Simulation summary

The etch step (*O)3SiCl + Cl2(g) → (*O)2SiCl2 + *OCl (Cl2 breaking the Si-O back bond) on a-SiO2 surface with OH coverage of 4.1 nm⁻² (at the Si that starts bonded to O at 1.61, O at 1.63, O at 1.64 and Cl at 2.01 Å, whose 1.64 Å bond breaks, 1.45 nm² cell) was studied in transition-state theory on HSE06-D3(BJ)//r2SCAN+rVV10 with a ωB97M-V cluster correction (remark: r2SCAN+rVV10 missed its lab check on barriers; a lower path may exist; one patch of a glass that a learned potential made; one site of one small amorphous model; the surface is metastable, as it has a lower form), where its log10 of the reaction rate per free site in s⁻¹ from the gas phase at 1 Torr and 25 °C equals -49.7, its log10 of the reaction rate per free site in s⁻¹ from the gas phase at 1 Torr and 250 °C equals -27.3, its log10 of the reaction rate per free site in s⁻¹ from the gas phase at 1 Torr and 600 °C equals -15.2, its base-10 logarithm of the first-order rate constant in s⁻¹ for reaction of the adsorbed reactant at 25 °C equals -47.6, its base-10 logarithm of the first-order rate constant in s⁻¹ for reaction of the adsorbed reactant at 250 °C equals -22.0 and its base-10 logarithm of the first-order rate constant in s⁻¹ for reaction of the adsorbed reactant at 600 °C equals -8.4.

The etch step (*Si)SiBr3 + HCl(g) → *SiH + SiBr3Cl(g) (HCl breaking the last Si-Si back bond) on H/Si(111) at a coverage of one H on every top-layer Si atom (1.15 nm² cell) was studied in transition-state theory on rev-vdW-DF2//r2SCAN+rVV10 (remark: r2SCAN+rVV10 missed its lab check on barriers), where its log10 of the reaction rate per free site in s⁻¹ from the gas phase at 1 Torr and 25 °C equals -27.6, its log10 of the reaction rate per free site in s⁻¹ from the gas phase at 1 Torr and 250 °C equals -14.5, its log10 of the reaction rate per free site in s⁻¹ from the gas phase at 1 Torr and 600 °C equals -7.5, its base-10 logarithm of the first-order rate constant in s⁻¹ for reaction of the adsorbed reactant at 25 °C equals -21.9 and its base-10 logarithm of the first-order rate constant in s⁻¹ for reaction of the adsorbed reactant at 250 °C equals -7.6.

The reaction SiH2Cl2(g) → SiHCl2* + H* (dissociative adsorption) at the two atoms of one dimer (bare Si and bare Si) on clean Si(001)-2×1, with one Ge atom just under the site (2.36 nm² cell) was studied in transition-state theory on RPBE//r2SCAN+rVV10 (remark: r2SCAN+rVV10 missed its lab check on barriers), where its log10 of the reaction rate per free site in s⁻¹ from the gas at 1 Torr and 400 °C equals -1.9, its log10 of the reaction rate per free site in s⁻¹ from the gas at 1 Torr and 600 °C equals -1.2, its log10 of the reaction rate per free site in s⁻¹ from the gas at 1 Torr and 800 °C equals -0.6 and its log10 of the reaction rate per free site in s⁻¹ from the gas at 1 Torr and 1000 °C equals -0.2.

The etch step (*Ge)SiHF2 + HF(g) → *GeH + SiHF3(g) (HF breaking the last Si-Ge back bond) on Ge(111), with one H on each top Ge atom (1.25 nm² cell) was studied in transition-state theory on r2SCAN+rVV10 (remark: this method missed its lab check on barriers), where its log10 of the reaction rate per free site in s⁻¹ from the gas phase at 1 Torr and 25 °C equals -13.3, its log10 of the reaction rate per free site in s⁻¹ from the gas phase at 1 Torr and 250 °C equals -6.5, its log10 of the reaction rate per free site in s⁻¹ from the gas phase at 1 Torr and 600 °C equals -2.8, its base-10 logarithm of the first-order rate constant in s⁻¹ for reaction of the adsorbed reactant at 25 °C equals -7.8 and its base-10 logarithm of the first-order rate constant in s⁻¹ for reaction of the adsorbed reactant at 250 °C equals 0.6.

Within transition-state theory on HSE06-D3(BJ)//r2SCAN+rVV10 with a ωB97M-V cluster correction, the etch step (*N)2(*NH)Si(CH3) + HF(g) → (*N)2SiF(CH3)···*NH2 (HF adding across the Si-N back bond (to *NH)) on β-Si3N4(0001) surface with 6.0 NH2 groups and 6.0 NH groups per nm² (1.50 nm² cell) (remark: r2SCAN+rVV10 missed its lab check on barriers; a higher saddle may lie on the way) is found to have a log10 of the reaction rate per free site in s⁻¹ from the gas phase at 1 Torr and 250 °C of -5.7, a log10 of the reaction rate per free site in s⁻¹ from the gas phase at 1 Torr and 600 °C of -2.5, a base-10 logarithm of the first-order rate constant in s⁻¹ for reaction of the adsorbed reactant at 25 °C of -13.8, a base-10 logarithm of the first-order rate constant in s⁻¹ for reaction of the adsorbed reactant at 250 °C of -2.5 and a base-10 logarithm of the first-order rate constant in s⁻¹ for reaction of the adsorbed reactant at 600 °C of 3.5.

The etch step F2(g) → F (near the surface, with no covalent bond to it) + F (on its neighbour Si), with the surface's C-Si parted (the first reaction of F2 near the C-Si back bond of (*Si)3CF) on 4H-SiC(000-1), with one F on each top C atom (0.98 nm² cell) was studied in transition-state theory on HSE06-D3(BJ)//r2SCAN+rVV10 (remark: r2SCAN+rVV10 missed its lab check on barriers; another bond may react more easily; on the hexagonally stacked one of this polytype's two terraces), where its log10 of the reaction rate per free site (s⁻¹) from the gas at 1 Torr and 25 °C equals -28.4, its log10 of the reaction rate per free site (s⁻¹) from the gas at 1 Torr and 250 °C equals -15.1 and its log10 of the reaction rate per free site (s⁻¹) from the gas at 1 Torr and 600 °C equals -7.9.

Within transition-state theory on rev-vdW-DF2//r2SCAN+rVV10, the reaction Si2H6(g) → SiH3* + SiH3* (dissociative adsorption) at the two atoms of one dimer (bare Si and bare Si) on Si(001)-(2×1) with H on the surrounding sites and one subsurface Sb atom right under the reaction site (2.36 nm² cell) (remark: r2SCAN+rVV10 missed its lab check on barriers; a lower path may exist) is found to have a log10 of the reaction rate per free site in s⁻¹ from the gas at 1 Torr and 400 °C of -5.1, a log10 of the reaction rate per free site in s⁻¹ from the gas at 1 Torr and 600 °C of -3.4, a log10 of the reaction rate per free site in s⁻¹ from the gas at 1 Torr and 800 °C of -2.3, a log10 of the reaction rate per free site in s⁻¹ from the gas at 1 Torr and 1000 °C of -1.6, a log₁₀ of the first-order rate constant for reaction from the adsorbed state, in s⁻¹, at 400 °C of 2.5 and a log₁₀ of the first-order rate constant for reaction from the adsorbed state, in s⁻¹, at 600 °C of 4.7.

The ligand transfer F* + SiHCl(CH3)2 → Cl* + SiHF(CH3)2, which hands Cl to a top Zr atom (originally bonded to 6 F) on ZrF4(-111) in the β phase (1.80 nm² cell) was studied in transition-state theory on HSE06-D3(BJ)//r2SCAN+rVV10 (remark: r2SCAN+rVV10 missed its lab check on barriers; the barrier may be largely the molecule's release from another site), where its log10 of the reaction rate per free site (s⁻¹) from the gas at 1 Torr and 150 °C equals -4.8, its log10 of the reaction rate per free site (s⁻¹) from the gas at 1 Torr and 250 °C equals -3.8, its log10 of the reaction rate per free site (s⁻¹) from the gas at 1 Torr and 350 °C equals -3.1, its log10 of the first-order rate constant in s⁻¹ for reaction of the adsorbed reactant at 150 °C equals 0.0, its log10 of the first-order rate constant in s⁻¹ for reaction of the adsorbed reactant at 250 °C equals 2.3 and its log10 of the first-order rate constant in s⁻¹ for reaction of the adsorbed reactant at 350 °C equals 3.9.

The reaction Si2H6(g) → SiH3* + SiH3* (dissociative adsorption; SiH3 goes to the Si atom and SiH3 to the Ge atom) at the two atoms of one dimer (bare Si and bare Ge) on Si0.75Ge0.25(001)-(2×1) with H background coverage around the reaction site, fully strained to Si (−1.0%) (2.36 nm² cell) was studied in transition-state theory on RPBE//r2SCAN+rVV10 (remark: r2SCAN+rVV10 missed its lab check on barriers; one random arrangement of the alloy), where its log10 of the reaction rate per free site in s⁻¹ from the gas at 1 Torr and 400 °C equals -5.0, its log10 of the reaction rate per free site in s⁻¹ from the gas at 1 Torr and 600 °C equals -3.3, its log10 of the reaction rate per free site in s⁻¹ from the gas at 1 Torr and 800 °C equals -2.2 and its log10 of the reaction rate per free site in s⁻¹ from the gas at 1 Torr and 1000 °C equals -1.5.

Within transition-state theory on rev-vdW-DF2//r2SCAN+rVV10, the ligand transfer F* + BCl3 → Cl* + BFCl2, which hands Cl to a top Hf atom (originally bonded to 6 F) on (100) facet of HfF4 (1.52 nm² cell) (remark: r2SCAN+rVV10 missed its lab check on barriers) is found to have a log10 of the reaction rate per free site (s⁻¹) from the gas at 1 Torr and 150 °C of 1.6, a log10 of the reaction rate per free site (s⁻¹) from the gas at 1 Torr and 250 °C of 1.5, a log10 of the reaction rate per free site (s⁻¹) from the gas at 1 Torr and 350 °C of 1.4, a log10 of the first-order rate constant in s⁻¹ for reaction of the adsorbed reactant at 150 °C of 9.2, a log10 of the first-order rate constant in s⁻¹ for reaction of the adsorbed reactant at 250 °C of 9.8 and a log10 of the first-order rate constant in s⁻¹ for reaction of the adsorbed reactant at 350 °C of 10.2.

The reaction PH3(g) → PH2* + H* (dissociative adsorption) at the two atoms of one dimer (bare Si and bare Si) on clean Si(001)-2×1 with a single Sn atom immediately beneath the site (2.36 nm² cell) was studied in transition-state theory on rev-vdW-DF2//r2SCAN+rVV10 (remark: r2SCAN+rVV10 missed its lab check on barriers), where its log10 of the reaction rate per free site in s⁻¹ from the gas at 1 Torr and 400 °C equals 4.9, its log10 of the reaction rate per free site in s⁻¹ from the gas at 1 Torr and 600 °C equals 4.3, its log10 of the reaction rate per free site in s⁻¹ from the gas at 1 Torr and 800 °C equals 4.0 and its log10 of the reaction rate per free site in s⁻¹ from the gas at 1 Torr and 1000 °C equals 3.8.

The ligand transfer F* + GeCl4 → Cl* + GeFCl3, which hands Cl to a top Hf atom (originally bonded to 5 F and 3 O) on F-covered monoclinic HfO2(-111), 18.3 F atoms/nm² (1.31 nm² cell) was studied in transition-state theory on HSE06-D3(BJ)//r2SCAN+rVV10 (remark: r2SCAN+rVV10 missed its lab check on barriers; the products lie above the transition state; the starting site has a lower form; the surface is metastable, as it has a lower form), where its log10 of the reaction rate per free site (s⁻¹) from the gas at 1 Torr and 150 °C equals -7.0, its log10 of the reaction rate per free site (s⁻¹) from the gas at 1 Torr and 250 °C equals -5.6, its log10 of the reaction rate per free site (s⁻¹) from the gas at 1 Torr and 350 °C equals -4.6, its log10 of the first-order rate constant in s⁻¹ for reaction of the adsorbed reactant at 150 °C equals -2.4, its log10 of the first-order rate constant in s⁻¹ for reaction of the adsorbed reactant at 250 °C equals 0.2 and its log10 of the first-order rate constant in s⁻¹ for reaction of the adsorbed reactant at 350 °C equals 2.0.